DFT (r2SCAN) gives La2C2S (C2/c) a bulk modulus of 81 GPa.